Calculated properties

transition-state theory on r²SCAN+rVV10 run on otherwise clean Ge(001)-(2×1) with the first atom dimerised to one B atom, reaction Cl* + H* → HCl(g) (recombinative desorption) at neighbouring atoms of two dimers in one row (Ge-Cl and Ge-H), 2.56 nm² supercell (remark: this method missed its lab check on barriers; the products lie above the transition state) finished: log10 of k in 1/s for the activated step at a temperature of 300 °C = -0.9, log10 of k in 1/s for the activated step at a temperature of 400 °C = 1.2, log10 of k in 1/s for the activated step at a temperature of 500 °C = 2.8